DFT results

the gas-phase dissociation Ti(OMe)2 → Ti(OMe) + OCH3 by PBE0-D3(BJ)//ωB97X-D3(BJ) (remark: not checked against measurements; a ground state's spin is unsure) => energy required to break the bond at T = 0 K 4.77 eV
the gas-phase dissociative ionization e⁻ + Mo(NtBu)Cl2 → MoCl2⁺ + NtBu + 2 e⁻ by ωB97M-V//ωB97X-D3(BJ) (remark: not checked against measurements) => thermodynamic threshold energy at 0 K 13.48 eV
interstitial C at the asymmetric 35.4° grain boundary (1 -4 1)/(-11 -4 5) (Σ27) in bcc Mo, site ranked 7 of 67 from the most stable by a learned potential, 0.79 solute atoms per nm² by r2SCAN + Landauer transport (remark: this method missed its lab check on pure metals' clean boundaries) => increase in resistance-area product over the clean boundary 0.045 fΩ m², resistance–area product (RA) 0.989 fΩ m², mean reflection coefficient for electrons arriving from the (1 4̄ 1) grain 55.0 %, mean reflection coefficient for electrons arriving from the (1̄1 4̄ 5) grain 54.3 %, G/A (Landauer) 0.5527 ×10¹⁵ S/m²
gas-phase reaction MoHF3 → MoF2 + HF by ωB97M(2)//PBE0-D3(BJ) (remark: not checked against measurements; the products need a change of spin) => single-step enthalpy barrier at 298 K 278.9 kJ/mol